Simulation summary

GGA-PBE run on MgZn2O3 (Imm2), +3% biaxial strain in the (001) plane, other dimensions held finished: E_strained − E_unstrained = 16.52 meV atom⁻¹, average in-plane stress (σ_xx + σ_yy)/2 (tensile > 0) = 6.984 GPa
GGA-PBE run on TaMo6 (Fmmm), +2% uniaxial strain along [010] (remark: doubtful) finished: E_strained − E_unstrained = 5.440 meV atom⁻¹
PET-OMat-S (machine-learned potential) run on NiAs-type TiSb (P63/mmc), +2% uniaxial strain along [0001] finished: E_strained − E_unstrained = 1.867 meV atom⁻¹, uniaxial stress (tension positive) = 1.357 GPa
PET-MAD-S 1.6 (machine-learned potential) run on BaCaHf2O6 (Pm), +1.5% uniaxial strain along [010] finished: E_strained − E_unstrained = 2.159 meV atom⁻¹, uniaxial stress (tension positive) = 3.330 GPa
DFT-LDA run on platinum selenide PtSe2, 2D sheet, +4% uniaxial strain in its plane, at right angles to a shortest lattice vector, other dimensions held finished: E_strained − E_unstrained = 13.95 meV atom⁻¹, uniaxial stress (tension positive) = 2.829 N/m
PET-OMat-S (machine-learned potential) run on Mn-Ni-Zn compound Mn2NiZn (P4/mmm), +1% uniaxial strain along [100] finished: E_strained − E_unstrained = 0.171 meV atom⁻¹, uniaxial stress (tension positive) = 0.385 GPa
r²SCAN run on hexagonal-diamond Ge (P63/mmc), +1.5% biaxial strain in the (0001) plane finished: E_strained − E_unstrained = 5.615 meV atom⁻¹, average in-plane stress (σ_xx + σ_yy)/2 (tensile > 0) = 2.498 GPa
GGA-PBEsol run on Fe5Pt2Ni3 (P4/mmm), +1% biaxial strain in the (001) plane, other dimensions held (remark: doubtful) finished: E_strained − E_unstrained = 3.449 meV atom⁻¹
SevenNet-l3i5 (machine-learned potential) run on WGeSi (Cmmm), +2.4% biaxial strain in the (001) plane finished: E_strained − E_unstrained = 20.65 meV atom⁻¹, average in-plane stress (σ_xx + σ_yy)/2 (tensile > 0) = 8.851 GPa
GGA-PBE run on barium strontium zirconium oxide BaSrZr2O6 (Imm2), +2.4% uniaxial strain along [001], other dimensions held finished: E_strained − E_unstrained = 6.856 meV atom⁻¹, uniaxial stress (tension positive) = 6.253 GPa
SevenNet-0 (machine-learned potential) run on ordered FeSn0.25Si0.75 (R3), +0.5% uniaxial strain along [0001] finished: E_strained − E_unstrained = 0.135 meV atom⁻¹, uniaxial stress (tension positive) = 0.690 GPa
PET-OMat-S (machine-learned potential) run on beta-Mo2N, +2% biaxial strain in the (110) plane finished: E_strained − E_unstrained = 12.46 meV atom⁻¹, average in-plane stress (σ_xx + σ_yy)/2 (tensile > 0) = 8.206 GPa
GGA-PBE run on SnCSi2O8 (C2), +1.5% biaxial strain in the (010) plane finished: E_strained − E_unstrained = 1.015 meV atom⁻¹, average in-plane stress (σ_xx + σ_yy)/2 (tensile > 0) = 1.168 GPa
optB88-vdW run on BN (P63/mmc), +2.4% biaxial strain in the (0001) plane finished: E_strained − E_unstrained = 32.40 meV atom⁻¹, average in-plane stress (σ_xx + σ_yy)/2 (tensile > 0) = 22.93 GPa
MACE-MPA-0 (machine-learned potential) run on nickel aluminum antimonide Ni3Al2Sb2 (Cm), +1.2% shear strain between [001] and [010] finished: E_strained − E_unstrained = 0.436 meV atom⁻¹, shear stress = 0.717 GPa
r²SCAN run on Zn3S2Te (I-4m2), -1.5% biaxial strain in the (001) plane finished: E_strained − E_unstrained = 2.749 meV atom⁻¹, average in-plane stress (σ_xx + σ_yy)/2 (tensile > 0) = -1.339 GPa
RPBE run on KGaSe2 (I-42d), +0.8% biaxial strain in the (001) plane finished: E_strained − E_unstrained = 1.776 meV atom⁻¹, average in-plane stress (σ_xx + σ_yy)/2 (tensile > 0) = 0.329 GPa
r²SCAN run on lead cadmium selenide Pb3CdSe4 (C2/m), +3% biaxial strain in the (100) plane finished: E_strained − E_unstrained = 10.56 meV atom⁻¹, average in-plane stress (σ_xx + σ_yy)/2 (tensile > 0) = 2.020 GPa
GGA-PBE run on 24R-SiC (R3m), +2.4% uniaxial strain along [1-100], other dimensions held finished: E_strained − E_unstrained = 8.757 meV atom⁻¹, uniaxial stress (tension positive) = 11.04 GPa
GGA-PBEsol run on indium selenide InSe (I4/mcm), -3% uniaxial strain along [001], other dimensions held finished: E_strained − E_unstrained = 6.135 meV atom⁻¹, uniaxial stress (tension positive) = -2.514 GPa
PET-OMAD-S+D3(BJ) (machine-learned potential) run on 2H delafossite CuGaO2, +1% biaxial strain in the (0001) plane finished: E_strained − E_unstrained = 1.913 meV atom⁻¹, average in-plane stress (σ_xx + σ_yy)/2 (tensile > 0) = 2.803 GPa
GGA-PBEsol run on ordered W0.5Mo0.5Si2 (P2), -2.4% biaxial strain in the (001) plane finished: E_strained − E_unstrained = 26.72 meV atom⁻¹, average in-plane stress (σ_xx + σ_yy)/2 (tensile > 0) = -13.78 GPa
GGA-PBEsol run on orthorhombic BaTiO3, -2.4% biaxial strain in the (001) plane, other dimensions held finished: E_strained − E_unstrained = 19.66 meV atom⁻¹, average in-plane stress (σ_xx + σ_yy)/2 (tensile > 0) = -10.54 GPa
MS2 run on Cd4S2SeTe (Cm), -3% biaxial strain in the (001) plane finished: E_strained − E_unstrained = 10.96 meV atom⁻¹, average in-plane stress (σ_xx + σ_yy)/2 (tensile > 0) = -1.986 GPa